DFT results

PBE predicts that AuCuMn2Sb2 (space group Cm) (-0.5% uniaxial strain along [001]) has a lattice constant a of 7.646 Å, a lattice constant b of 4.450 Å, a lattice constant c of 7.636 Å, a density of 8.277 g/cm³, a mean distance to the nearest neighbour of 2.656 Å and a shortest distance from Mn to its first shell of neighbours of 2.628 Å.
PBE gives cubic Cu2Te a lattice constant a of 6.177 Å, a density of 7.178 g/cm³, a mean distance to the nearest neighbour of 2.675 Å and a shortest distance from Cu to another atom of 2.675 Å. In experiments on it, a = 6.03 Å (cubic f.c.). In experiments on Cu2Te (phase not stated), the density is 7.27 g/cm³.